Calculated properties

monoclinic Pt3SSe5 in Cm, No. 8, 2D slab, 1 ML by PET-OMAD-S (machine-learned potential) (remark: doubtful: it includes the strain energy of another functional's geometry) => formation energy -0.37 eV per atom
monoclinic tantalum tungsten molybdenum phosphide Ta2WMoP4 in Cm, No. 8 by r²SCAN => formation energy -0.76 eV per atom